At the r2SCAN+rVV10 level, monoclinic As1 Se2 Sn3 in C2/c, no. 15 shows a cell volume per atom of 25.5 A^3/atom.